First-principles data

AlN2Ti in No. 141, Mn hopping between interstitial positions, ordered alloy | r2SCAN (remark: not checked against measurements) | activation energy for migration in three dimensions: 0.82 eV | highest saddle-point energy along the Mn diffusion path relative to bulk Mn: 8.64 eV
NTi in No. 225, vacancy-assisted Co migration, substitutional on the Ti site, paired with V_Ti | optB86b-vdW on r2SCAN geometries (remark: not checked against measurements; activation energies built on it missed their lab check) | activation energy for migration in three dimensions: 3.07 eV | energy of the highest solute–vacancy exchange transition state above the lowest-energy solute–vacancy pair: 1.35 eV
diffusion of the interstitial H in bulk diamond-cubic Si, charge 0 | DD-PBE0 (remark: not checked against measurements) | diffusion barrier: 0.39 eV
Ti vacancy on Al/Ti-terminated L10 TiAl(101), surface reconstruction not considered | PBEsol (remark: the same calculation in r2SCAN missed its lab check on pure metals' adatoms; a lower path may exist; may include the magnetism of the slab's underside; uses lower magnetic states in which it wasn't relaxed) | diffusion barrier Em perpendicular to [010]: 2.75 eV | diffusion activation energy normal to [010], including the defect formation energy, for the stoichiometric crystal at 300 °C: 3.60 eV